Formula; Space group; Case; Method; Remark; Result
TiAu2; -; (001) slab, thickness of about 13 Å, with substitution of the outermost Au by Hg; DFT-r2SCAN; doubtful; spin polarisation near the Fermi level -6.21 %
CoAuCuIn (110); F-43m, cubic; t_film = 6.4 Å; DFT (LDA); doubtful; "spin polarisation near the Fermi level -49.21 %; largest spin moment on one atom 0.974 μB"